First-principles data

tetragonal Ba2MgAg3Bi4 (P-4m2, #115) by r²SCAN+rVV10 → perceptual lightness L* 73, CIE a* 2, CIELAB b* -4, chroma (C*ab) 5